DFT results

## gaseous CH2CCHCHCHCCH
PBE0-D3(BJ) results
nearest-neighbour C–H distance: 1.060 angstrom
largest C-H bond distance: 1.09 angstrom
shortest C-C interatomic distance: 1.200 angstrom
upper end of the C-C bond length range: 1.44 angstrom